{"compound": "tetragonal Pt2Pd2SiGe", "space_group": "#99", "method": "r2SCAN", "D(E) averaged from about 0.4 eV below to about 0.4 eV above E_F [states/eV per atom]": 0.201}
{"compound": "orthorhombic UMoC2", "space_group": "#62", "method": "MACE-MPA-0 (machine-learned potential)", "formation energy from the elements [eV/atom]": -0.37}
{"compound": "AgFeS2", "space_group": "I-42d", "system": "Cu substituting for Ag, 1 in 16", "method": "HSE06", "remark": "doubtful: it includes the strain energy of another functional's geometry", "substitutional energy [eV]": -0.20}
{"compound": "trigonal Cu2ZrAs2", "space_group": "#164", "method": "r2SCAN", "D(E) averaged from about 0.4 eV below to about 0.4 eV above E_F [states/eV per atom]": 0.182}
{"compound": "orthorhombic PtPdSi2", "space_group": "#26", "system": "Ge dopant on a Si site (next to 2 Pd, 4 Pt and 2 Si), 12.5% Ge", "method": "r2SCAN", "D(E) averaged from about 0.4 eV below to about 0.4 eV above E_F [states/eV per atom]": 0.251}
{"compound": "triclinic CsSnGaF6", "space_group": "#1", "system": "neutral interstitial F, 27-atom cell", "method": "HISS", "remark": "doubtful: differences from other cells or methods may come from unequal k-meshes, smearings or other settings", "largest local magnetic moment (spin contribution) [μ_B]": 0.238}
{"compound": "tetragonal AuGaTe2", "space_group": "#122", "system": "neutral interstitial O, 32-atom cell", "method": "HISS+SOC", "calculated largest energy gap near the Fermi level [eV]": 0.611, "calculated HOMO-LUMO gap [eV]": 0.611}
{"compound": "HfZrBiSb", "space_group": "P-3m1", "system": "(11-20) surface, 8.2 Å film", "method": "PBEsol", "surface energy γ [J/m2]": 1.15}
{"compound": "orthorhombic ZrNbSb", "space_group": "#62", "method": "MACE-MPA-0 (machine-learned potential)", "Hill shear modulus [GPa]": 57.47, "E_VRH [GPa]": 153.4, "Poisson's ratio (Hill)": 0.335, "speed of sound (longitudinal, polycrystalline) [km/s]": 5.342, "v_t (polycrystal) [km/s]": 2.660, "θ_D^el [K]": 322.9}
{"compound": "orthorhombic In5GaP5As", "space_group": "#25", "method": "r2SCAN", "cell length a [angstrom]": 4.141, "lattice parameter b [angstrom]": 4.141, "unit-cell parameter c [angstrom]": 17.63}
{"compound": "B2 NiAl", "space_group": "Pm-3m", "system": "Rh substituting for Ni, 1 in 16", "method": "r2SCAN", "D(E) averaged from about 0.4 eV below to about 0.4 eV above E_F [states/eV per atom]": 0.424}
{"compound": "cubic CaPtPdIn", "space_group": "#216", "method": "r2SCAN+SOC", "volume [A^3/atom]": 18.9}